nickel(II) tungstate (P2/c), P on the O site (next to 1 Ni and 2 W), site fraction 1/16
functional: DFT-PBEsol
remark: not the ground state; doubtful
substitution energy: 4.14 eV

copper(II) sulfate (P-42c), Cl on the O site, site fraction 1/16
functional: DFT (LDA)
remark: doubtful: it includes the strain energy of another functional's geometry
substitution energy: 0.82 eV

MgFe6P4 (P-6m2), As on the P site (6-fold site), site fraction 1/12
functional: DFT-PBEsol
substitution energy: 1.22 eV

Ca2Zn7Al (P-4m2), Ta on the Ca site, site fraction 1/8
functional: DFT-HSE06
substitution energy: 2.53 eV

FeB4O7 (Cmcm), Mn substituting for Fe, 1 in 4
functional: GAM
remark: doubtful: it includes the strain energy of another functional's geometry
substitution energy: -1.96 eV

SrIrCoSi2 (I-4m2), Rh on the Co site, site fraction 1/5
functional: r2SCAN+rVV10
remark: doubtful: it includes the strain energy of another functional's geometry
substitution energy: -1.28 eV

Y3PtIn5 (P31m), Zn substituting for In (9-fold site), 1 in 15
functional: DFT-HSE06
substitution energy: 0.15 eV

ilmenite-type zinc metagermanate (R-3), Cr on the Zn site, site fraction 1/8
functional: DFT-HSE06
remark: doubtful: it includes the strain energy of another functional's geometry
substitution energy: -0.19 eV

defect chalcopyrite HgAl2S4, Cd on the Al site (site 1 of 2), site fraction 1/10
functional: DFT (LDA)
remark: doubtful: it includes the strain energy of another functional's geometry
substitution energy: 3.13 eV

L12 Ni3Sn, Lu on the Sn site, site fraction 1/8
functional: DFT-HSE06
substitution energy: -0.38 eV

KAs2 (C2/m), Cs on the K site, site fraction 1/12
functional: PET-MAD-S 1.6 (machine-learned potential)
substitution energy: 0.06 eV

silver tetracyanoborate (P-43m), Cr on the B site, site fraction 1/4
functional: MACE-MPA-0+D3(BJ) (machine-learned potential)
substitution energy: 3.51 eV

Ni5Sn7 (I4mm), Bi on the Sn site (site 3 of 3), site fraction 1/21
functional: DFT-r2SCAN
substitution energy: 0.87 eV

A15 Mo3Ge (Pm-3n), Ta on the Mo site, site fraction 1/24
functional: SCAN+rVV10
remark: doubtful: it includes the strain energy of another functional's geometry
substitution energy: -0.40 eV

ordered Ga0.75Al0.25Sb (Pm), Cd on the Al site, site fraction 1/4
functional: SevenNet-0 (machine-learned potential)
substitution energy: 0.26 eV

Hg5ZnTe6 (P3m1), Cd on the Hg site (site 3 of 5), site fraction 1/15
functional: DFT (LDA)
remark: doubtful: it includes the strain energy of another functional's geometry
substitution energy: -0.43 eV

Ag3Cu2 (I4/mmm), Au substituting for Cu, 1 in 10
functional: MACE-MPA-0 (machine-learned potential)
substitution energy: -0.27 eV

La2Ir4CuP3 (P-4m2), Lu on the La site, site fraction 1/6
functional: DFT-HSE06
substitution energy: 0.30 eV

Mn2FeAl3 (P4/mmm), Tl on the Al site (13-fold site), site fraction 1/12
functional: DFT-HSE06
remark: doubtful: it includes the strain energy of another functional's geometry
substitution energy: 1.99 eV

YCo2P2 (P4/nmm), Ru substituting for Co (4-fold site), 1 in 16
functional: DFT-r2SCAN
remark: doubtful
substitution energy: -0.23 eV

D019 Mn3Sn, In on the Sn site, site fraction 1/6
functional: DFT-HSE06
remark: doubtful: it includes the strain energy of another functional's geometry
substitution energy: 1.70 eV

BaAs2 (Pc), Sb substituting for As (site 4 of 6), 1 in 24
functional: DFT-r2SCAN
substitution energy: 0.24 eV

ordered Cd0.5Hg0.5Te (P3m1), Tl on the Hg site, site fraction 1/9
functional: DFT-r2SCAN
remark: doubtful
substitution energy: 0.34 eV

Sn3PtS4Se4 (Pm), Al on the Sn site (next to 3 S and 3 Se), site fraction 1/6
functional: BEEF-vdW
remark: doubtful: it relaxed to a cell whose proportions differ from the given one's by over 8%
substitution energy: -0.45 eV